Computed values

Within PBEsol ΔSCF on r2SCAN+rVV10 geometries, a surface Al atom (bonded to 4 O, and to Cl of the adsorbate; 1.0 Å below the adsorbate-free surface's top heavy atom) beside reacted BCl3 (split into BCl2 (on Al and O) and Cl (on Al)) on bare a-Al2O3 (adsorbed at a surface density of 0.90 × 10¹⁴ per cm²) (remark: its lab check passed, but had no case like this; one small patch, and a learned potential made the glass; its calibration, in a metal, may not carry over; other products may be lower) is found to have a core-level Al 2p3/2 binding energy (from the vacuum level of the adsorbate-free surface, calibrated to one measured line) of 80.34 eV.
Within PBEsol ΔSCF on r2SCAN+rVV10 geometries, a surface Al atom (bonded to H and 3 N; 0.1 Å above the adsorbate-free surface's top heavy atom; one of 2 alike) beside reacted Si2H6 (split into H4Si2 (on N) and 2 × H (on Al)) on bare (10-10) face of AlN (adsorbed at a surface density of 1.08 × 10¹⁴ per cm²) (remark: its lab check passed, but had no case like this; its calibration, in a metal, may not carry over; other products may be lower) is found to have a core-level Al 2p3/2 binding energy (from the vacuum level of the adsorbate-free surface, calibrated to one measured line) of 77.81 eV.
A surface Al atom (bonded to 6 Al, and to Cl of the adsorbate; 0.3 Å above the adsorbate-free surface's top heavy atom) beside the adsorbed product of the step BCl3 → BCl2* + Cl* on bare (111)-oriented aluminum surface (adsorbed at a surface density of 0.91 × 10¹⁴ per cm²) was studied in PBEsol ΔSCF on r2SCAN+rVV10 geometries (remark: its lab check passed, but had no case like this; the product may have lower forms), where its core-level Al 2p3/2 binding energy (from the Fermi level, calibrated to one measured line) equals 73.04 eV and its core-level Al 2p3/2 binding-energy shift (relative to the substrate's own line) equals 0.40 eV.